Simulation summary

r²SCAN run on m-hafnia, point defect Se_O, on the O site with 3 Hf neighbours at a mean 2.08 Å, net spin 1 μB at charge +3 and 0 μB at charge +2 (remark: it has rearranged away from the named sites; one charge is never the lowest (negative U); the host also self-traps holes; such energies were too low in their lab check) finished: vertical photoionization energy (hole release from charge +3) = 1.55 eV